Ru (hcp) sigma-7 (21-30)[0001] symmetric tilt boundary containing S, X_Ru substitutional at the GB, distance to GB plane 0.5 Å, one X atom per 0.61 nm² by r²SCAN (remark: this method missed its lab check) => segregation energy from a substitutional site in bulk Ru (negative if bound) -2.45 eV